DFT results

Formula  Space group  Functional  Distance from tellurium to the closest atom in its first coordination shell [Å]  Distance from Te to its farthest first-shell neighbor [Å]
TiPt2Se5Te  #8  r2SCAN+D3(BJ)  2.631  2.893
IrSnTe  P21/c  r2SCAN meta-GGA  2.614  2.944